Compound; Space group; Method; ΔHf [eV atom⁻¹]
InMn2Mo; Fm-3m, cubic; r²SCAN; 0.07